Calculated properties

Calculations on hexagonal RbCuTe (P63/mmc) with DFT (PBEsol) (remark: without LO-TO splitting) yield a highest-frequency Γ mode without LO–TO splitting of 180 cm⁻¹.

Calculations on orthorhombic Ca3TaN3 (Cmcm) with DFT (r2SCAN) (remark: without LO-TO splitting) yield a highest-frequency Γ mode without LO–TO splitting of 803 cm⁻¹.

Calculations on trigonal LiSnP (P3m1) with vdW-DF-C09 (remark: without LO-TO splitting) yield a highest-frequency Γ mode without LO–TO splitting of 299 cm⁻¹.

Calculations on monoclinic ordered CaHf0.5Zr0.5As2 (P2/m) (on the lattice of Ca2HfZrP4) with hybrid DFT (HSE06) (remark: without LO-TO splitting) yield a highest-frequency Γ mode without LO–TO splitting of 275 cm⁻¹.

With DFT (r2SCAN), we obtain for TaGeP (P4/nmm) (remark: without LO-TO splitting) a highest-frequency Γ mode without LO–TO splitting of 360 cm⁻¹.

Calculations on CoAlSi (P21/m) (at 3 GPa) with MACE-MPA-0 (machine-learned potential) (remark: without LO-TO splitting) yield a highest-frequency Γ mode without LO–TO splitting of 425 cm⁻¹.

Calculations on hexagonal CaZnSi (P63/mmc) with HISS (remark: without LO-TO splitting) yield a highest-frequency Γ mode without LO–TO splitting of 332 cm⁻¹.

With DFT (r2SCAN), we obtain for HfZrMoCu (F-43m) (on the lattice of HfZrMoIr) (remark: without LO-TO splitting) a highest-frequency Γ mode without LO–TO splitting of 195 cm⁻¹.

Calculations on tetragonal Cs2Na2OAt2 (I4/mmm) with PBE0 (remark: without LO-TO splitting) yield a highest-frequency Γ mode without LO–TO splitting of 301 cm⁻¹.

With SevenNet-l3i5 (machine-learned potential), we obtain for Cr2InB2 (Cmmm) (+4.5% uniaxial strain along [010], other dimensions held) (remark: without LO-TO splitting) a highest-frequency Γ mode without LO–TO splitting of 947 cm⁻¹.

Calculations on triclinic NaAlSnTeSe3 (P1) (at 2 GPa) with DFT (PBEsol) (remark: without LO-TO splitting) yield a highest-frequency Γ mode without LO–TO splitting of 385 cm⁻¹.

With DFT (r2SCAN), we obtain for TiS (P-6m2) (+1.5% shear strain between [1-100] and [0001]) (remark: without LO-TO splitting) a highest-frequency Γ mode without LO–TO splitting of 380 cm⁻¹.

Calculations on HfZrN2 (P63/mmc) with DFT (PBEsol) (remark: without LO-TO splitting) yield a highest-frequency Γ mode without LO–TO splitting of 587 cm⁻¹.

Calculations on Ta2V2W3 (R-3m) with SevenNet-0 (machine-learned potential) (remark: without LO-TO splitting) yield a highest-frequency Γ mode without LO–TO splitting of 202 cm⁻¹.

Calculations on orthorhombic CuGaSTe (I212121) with PET-OMAD-S (machine-learned potential) (remark: without LO-TO splitting) yield a highest-frequency Γ mode without LO–TO splitting of 295 cm⁻¹.

Calculations on tetragonal Zr2Au3 (P4/nmm) with DFT (r2SCAN) (remark: without LO-TO splitting) yield a highest-frequency Γ mode without LO–TO splitting of 218 cm⁻¹.